DFT results

clean (110) surface of tungsten, surface W atom (bonded to 10 W, and to B of the adsorbate; level with the adsorbate-free surface's top heavy atom) beside the adsorbed product of the step BH3 → BH2* + H*, coverage = 0.88/nm2 by r²SCAN on r²SCAN+rVV10 geometries (remark: the product may have lower forms) → ground-state Bader charge of W 0.12 e, Bader charge of W with the core hole (hole charge included) -0.47 e